Calculated properties

tetragonal LiCd2In5As4Te4 (P-421m, tetragonal) by DFT-r2SCAN => bulk elastic modulus 42 GPa
orthorhombic GaZrF7 (Pnma, orthorhombic) by DFT-r2SCAN => bulk elastic modulus 82 GPa
tetragonal NaHf4Cu2Si4As2Te2Cl (I4/mmm, tetragonal) by r2SCAN+rVV10 => bulk elastic modulus 63 GPa
trigonal Fe5Ge (P-3m1, trigonal) by DFT-r2SCAN => bulk elastic modulus 165 GPa
monoclinic Cs2Mo3O10 (C2/c, monoclinic) by DFT-r2SCAN => bulk elastic modulus 21 GPa
tetragonal Ti6Al2N (I4/mmm, tetragonal) by DFT-r2SCAN => bulk elastic modulus 144 GPa
RhBi2 (P21/c) by r2SCAN+rVV10 => bulk elastic modulus 98 GPa
cubic Ba2CdSeO6 (Fm-3m, cubic) by DFT-r2SCAN => bulk elastic modulus 130 GPa
hexagonal BaAuSb (P63/mmc, hexagonal) by r2SCAN+rVV10 => bulk elastic modulus 53 GPa
hexagonal thorium ditelluride (ThTe2) (P-62m, hexagonal) by r2SCAN+D4 => bulk elastic modulus 70 GPa
rhombohedral CdIn4As4Se (R3m, rhombohedral) by r2SCAN+rVV10 => bulk elastic modulus 59 GPa
NaCa3IrO6 (R-3c) by DFT-r2SCAN => bulk elastic modulus 112 GPa
CeBN2 (R-3c) by DFT-r2SCAN => bulk elastic modulus 145 GPa
triclinic Na3Cu4O8 (P-1, triclinic) by DFT-r2SCAN => bulk elastic modulus 57 GPa
HfBeGe (P63/mmc) by DFT-r2SCAN => bulk elastic modulus 145 GPa
cubic Y3AsSe3 (Pm-3m, cubic) by DFT-r2SCAN => bulk elastic modulus 72 GPa
monoclinic Mg13TeS12 (C2/m, monoclinic) by DFT-r2SCAN => bulk elastic modulus 71 GPa
rhombohedral Lu3Au3Sb4 (R3m, rhombohedral) by DFT-r2SCAN => bulk elastic modulus 54 GPa
tetragonal Cs2Hf2CP2 (I4/mmm, tetragonal) by r2SCAN+rVV10 => bulk elastic modulus 44 GPa
PdO2 (Pnnm) by r2SCAN+rVV10 => bulk elastic modulus 96 GPa
cubic PbMg24Zn7O32 (Pm-3m, cubic) by DFT-r2SCAN => bulk elastic modulus 166 GPa
orthorhombic Rb3ScAs2 (Ibam, orthorhombic) by DFT-r2SCAN => bulk elastic modulus 18 GPa
tetragonal NiCu12Ga3 (P4/mmm, tetragonal) by DFT-r2SCAN => bulk elastic modulus 157 GPa
(NH4)2Cd(NH3)2(C2O4)Cl2 (P2/c) by r2SCAN+rVV10 => bulk elastic modulus 30 GPa